Computed values

## 5-layer stack of BN in Ab Ca Ab Ba Ab stacking, anion positions in capital letters, lowest atomic plane first
optB86b-vdW results
remark: not checked against measurements
⟨φ⟩_2 − ⟨φ⟩_1 (layer averages of the electrostatic potential at the atoms, numbered from the lowest layer): -112.6 mV
⟨φ⟩_3 − ⟨φ⟩_2 (layer averages of the electrostatic potential at the atoms, numbered from the lowest layer): 139.7 mV
⟨φ⟩_4 − ⟨φ⟩_3 (layer averages of the electrostatic potential at the atoms, numbered from the lowest layer): 3.7 mV
⟨φ⟩_5 − ⟨φ⟩_4 (layer averages of the electrostatic potential at the atoms, numbered from the lowest layer): -23.8 mV

## 5-layer stack of WS2 in AbA BcB CaC BcB CaC stacking, anion positions in capital letters, lowest atomic plane first
rev-vdW-DF2 with spin-orbit coupling results
remark: not checked against measurements
⟨φ⟩_2 − ⟨φ⟩_1 (layer averages of the electrostatic potential at the atoms, numbered from the lowest layer): -51.7 mV
⟨φ⟩_3 − ⟨φ⟩_2 (layer averages of the electrostatic potential at the atoms, numbered from the lowest layer): -59.7 mV
⟨φ⟩_4 − ⟨φ⟩_3 (layer averages of the electrostatic potential at the atoms, numbered from the lowest layer): 59.1 mV
⟨φ⟩_5 − ⟨φ⟩_4 (layer averages of the electrostatic potential at the atoms, numbered from the lowest layer): -67.9 mV

## AbA/BcB/CaC/AbA/BcB-stacked 5L MoS2, anion positions in capital letters, lowest atomic plane first
rev-vdW-DF2 with spin-orbit coupling results
remark: not checked against measurements
⟨φ⟩_2 − ⟨φ⟩_1 (layer averages of the electrostatic potential at the atoms, numbered from the lowest layer): -52.8 mV
⟨φ⟩_3 − ⟨φ⟩_2 (layer averages of the electrostatic potential at the atoms, numbered from the lowest layer): -62.9 mV
⟨φ⟩_4 − ⟨φ⟩_3 (layer averages of the electrostatic potential at the atoms, numbered from the lowest layer): -63.1 mV
⟨φ⟩_5 − ⟨φ⟩_4 (layer averages of the electrostatic potential at the atoms, numbered from the lowest layer): -71.2 mV

## 3-monolayer-thick WSe2 film stacked AbA/BcB/AbA, anion positions in capital letters, lowest atomic plane first
DFT (LDA) results
remark: not checked against measurements
⟨φ⟩_2 − ⟨φ⟩_1 (layer averages of the electrostatic potential at the atoms, numbered from the lowest layer): -49.0 mV
⟨φ⟩_3 − ⟨φ⟩_2 (layer averages of the electrostatic potential at the atoms, numbered from the lowest layer): 49.0 mV

## 4-layer stack of H-MoTe2 in AbA BaB AcA CaC stacking, anion positions in capital letters, lowest atomic plane first
DFT (LDA) results
remark: not checked against measurements
⟨φ⟩_2 − ⟨φ⟩_1 (layer averages of the electrostatic potential at the atoms, numbered from the lowest layer): 10.5 mV
⟨φ⟩_3 − ⟨φ⟩_2 (layer averages of the electrostatic potential at the atoms, numbered from the lowest layer): -64.0 mV
⟨φ⟩_4 − ⟨φ⟩_3 (layer averages of the electrostatic potential at the atoms, numbered from the lowest layer): -15.5 mV